With harmonic transition-state theory on rev-vdW-DF2, we obtain for the surface reaction CH3OH_ads → CH3O_ads + H_ads on Rh(111) with 11.9 × 10¹⁴ cm⁻² of preadsorbed F (1.01 nm² cell) (remark: this method missed its lab check on clean surfaces' barriers) a log10 of the forward rate constant in s⁻¹ (200 °C) of -6.7, a log10 of the forward rate constant in s⁻¹ (300 °C) of -3.1, a log10 of the forward rate constant in s⁻¹ (400 °C) of -0.6, a log10 of the backward rate constant in s⁻¹ (300 °C, per site at unit coverages) of 8.4 and a log10 of the reaction probability per collision from the gas (300 °C, if the layer doesn't block it) of -8.2.
Calculations on the reaction MoH2Cp2* → MoH2(cyclo[CCHCHCHCH])(Cp)* + H* on Mo(321) precovered with 6.6 CO per nm² (1.67 nm² cell) with harmonic transition-state theory on rev-vdW-DF2 (remark: this method missed its lab check on clean surfaces' barriers; an adsorbate's ring lies on the surface, and has nearly left its metal; the barrier may be too low, as DFT didn't follow the whole path; DFT didn't follow the whole path; may be too fast, as any rise to the separated fragments isn't counted) yield a log10 of the forward rate constant in s⁻¹ (200 °C) of 8.7, a log10 of the forward rate constant in s⁻¹ (300 °C) of 9.4 and a log10 of the forward rate constant in s⁻¹ (400 °C) of 10.0.
Calculations on RuO3* → RuO2* + O* on Al/Ru-terminated RuAl(110) with harmonic transition-state theory on r²SCAN+rVV10//rev-vdW-DF2 (remark: the same calculation in rev-vdW-DF2 missed its lab check on barriers; the barrier may be far too high, as the top wasn't joined to the reactant; no saddle, as the path falls straight to the products; the slab's lower magnetic state isn't used) yield a log10 of the forward rate constant in s⁻¹ (200 °C) of 11.4, a log10 of the forward rate constant in s⁻¹ (300 °C) of 11.5, a log10 of the forward rate constant in s⁻¹ (400 °C) of 11.6, a log10 of the backward rate constant in s⁻¹ (300 °C, per site at unit coverages) of 4.3 and a log10 of the reaction probability per collision from the gas (300 °C) of 0.0.
Calculations on the reaction Al(CH3CH(CH2)CH3)(CH3O)* → Al(CH3CH(CH2)CH3)* + CH3O* on Al-terminated D023-ZrAl3(110) with harmonic transition-state theory on RPBE//rev-vdW-DF2 yield a log10 of the forward rate constant in s⁻¹ (200 °C) of 5.8, a log10 of the forward rate constant in s⁻¹ (300 °C) of 6.9, a log10 of the forward rate constant in s⁻¹ (400 °C) of 7.7 and a log10 of the backward rate constant in s⁻¹ (300 °C, per site at unit coverages) of 8.0.
Calculations on TiI4* → TiI3* + I* on Si-terminated C54-TiSi2(111) with preadsorbed N(CH3)2 at 3.7 nm⁻² (1.36 nm² cell) with harmonic transition-state theory on RPBE//rev-vdW-DF2 (remark: the surface itself rearranges; the layer rearranges into a higher form than its reference, and a lower one may exist; may be too fast, as any rise to the separated fragments isn't counted) yield a log10 of the forward rate constant in s⁻¹ (200 °C) of -24.8, a log10 of the forward rate constant in s⁻¹ (300 °C) of -18.4, a log10 of the forward rate constant in s⁻¹ (400 °C) of -14.0 and a log10 of the reaction probability per collision from the gas (300 °C, if the layer doesn't block it) of -36.5.
With harmonic transition-state theory on optB88-vdW//rev-vdW-DF2, we obtain for cyclo[C(CH3)(SiI)CHCHCHCH]* splitting into (MeCp)* and SiI* on ScSi(010) (Sc/Si termination, axes c < a < b) (remark: the same calculation in rev-vdW-DF2 missed its lab check on barriers; the path may rise further; the barrier may be far too high, as the path may not begin at the reactant's lowest pose; only an estimate, as no saddle converged; further bonds break past the saddle) a log10 of the forward rate constant in s⁻¹ (200 °C) of 4.3, a log10 of the forward rate constant in s⁻¹ (300 °C) of 5.8, a log10 of the forward rate constant in s⁻¹ (400 °C) of 6.9 and a log10 of the backward rate constant in s⁻¹ (300 °C, per site at unit coverages) of -21.2.
Calculations on the reaction Ir(CH2CHCH2)3* → Ir(CH2CHCH2)2* + CH2CHCH2* on Ir(111) precovered with 5.6 NH per nm² (1.61 nm² cell) with harmonic transition-state theory on rev-vdW-DF2 (remark: this method missed its lab check on clean surfaces' barriers; the layer has a lower arrangement that the search missed; the search may have missed a lower arrangement of the layer; no saddle, and the path may rise further; may be too fast, as any rise to the separated fragments isn't counted) yield a log10 of the forward rate constant in s⁻¹ (200 °C) of 5.2, a log10 of the forward rate constant in s⁻¹ (300 °C) of 6.3 and a log10 of the forward rate constant in s⁻¹ (400 °C) of 7.1.
With harmonic transition-state theory on r²SCAN+rVV10//rev-vdW-DF2, we obtain for H transfer to the surface, SiHOC(CH3)(CHC(CH3)(O))* → SiOC(CH3)(CHC(CH3)(O))* + H*, on Ru(10-11) (remark: the same calculation in rev-vdW-DF2 missed its lab check on barriers; the saddle is mainly another motion than the bond's breaking) a log10 of the forward rate constant in s⁻¹ (200 °C) of 12.2, a log10 of the forward rate constant in s⁻¹ (300 °C) of 12.3, a log10 of the forward rate constant in s⁻¹ (400 °C) of 12.4 and a log10 of the backward rate constant in s⁻¹ (300 °C, per site at unit coverages) of 5.8.
With harmonic transition-state theory on rev-vdW-DF2, we obtain for acac loss from adsorbed SiI2OC(CH3)(CHC(CH3)(O)), giving acac* + SiI2*, on Co/Si-terminated CoSi2(110) (acac: acetylacetonate) (remark: this method missed its lab check on barriers) a log10 of the forward rate constant in s⁻¹ (200 °C) of 7.9, a log10 of the forward rate constant in s⁻¹ (300 °C) of 8.7 and a log10 of the forward rate constant in s⁻¹ (400 °C) of 9.2.
Calculations on the reaction Al(iPr-amd)(CH3)* → Al(iPr-amd)* + CH3* on Al-terminated NiAl(100) (iPr-amd: N,N'-diisopropylacetamidinate) with harmonic transition-state theory on rev-vdW-DF2 (remark: this method missed its lab check on barriers; a much lower path may exist) yield a log10 of the forward rate constant in s⁻¹ (200 °C) of 2.8, a log10 of the forward rate constant in s⁻¹ (300 °C) of 5.0, a log10 of the forward rate constant in s⁻¹ (400 °C) of 6.5 and a log10 of the backward rate constant in s⁻¹ (300 °C, per site at unit coverages) of 3.9.
With harmonic transition-state theory on rev-vdW-DF2, we obtain for the reaction Al(CH3)3* → Al(CH3)2* + CH3* on Al-terminated γ-TiAl(110) precovered with 6.6 I per nm² (1.37 nm² cell) (remark: this method missed its lab check on clean surfaces' barriers; the surface itself rearranges; the saddle has no imaginary mode on a rigid slab; the layer rearranges into a higher form than its reference, and a lower one may exist; may include a further rebuilding of the surface; getting through the layer probably has a higher barrier; may be too fast, as any rise to the separated fragments isn't counted) a log10 of the forward rate constant in s⁻¹ (200 °C) of -9.1, a log10 of the forward rate constant in s⁻¹ (300 °C) of -5.9 and a log10 of the forward rate constant in s⁻¹ (400 °C) of -3.7.
Calculations on the reaction AlH(N(CH3)2)2* → Al(N(CH3)2)2* + H* on Al/Cu-terminated θ-CuAl2(101) with harmonic transition-state theory on rev-vdW-DF2 (remark: this method missed its lab check on barriers) yield a log10 of the forward rate constant in s⁻¹ (200 °C) of 8.5, a log10 of the forward rate constant in s⁻¹ (300 °C) of 9.6, a log10 of the forward rate constant in s⁻¹ (400 °C) of 10.4, a log10 of the backward rate constant in s⁻¹ (300 °C, per site at unit coverages) of 10.7 and a log10 of the reaction probability per collision from the gas (300 °C) of 0.0.